Calculated properties

compound & space group & theory & magnetic moment per atom [μB per atom] \\
\hline
NaB₂PO₆ & P2₁ & r²SCAN & 0.00 \\